Crystal, Theory, Result, measured
cubic Si (110)/cubic GaP (110), r2SCAN+rVV10 with HSE06 band edges, valence band offset of Si with respect to GaP 0.35 eV; conduction band offset of Si with respect to GaP -0.74 eV, "the interface of Si with GaP: valence band offset 0.8 eV (in size, (110) face, amorphous or crystalline Si on GaP(110), photoemission), conduction band offset 0.33 eV (GaP's edge is the higher, (110) face, amorphous or crystalline Si on GaP(110), photoemission)"
R-3c Ga2O3(0001) on Pnma GeS(100), r2SCAN+rVV10 with HSE06 band edges, valence band offset of Ga2O3 with respect to GeS -2.52 eV; conduction band offset of Ga2O3 with respect to GeS 0.42 eV, -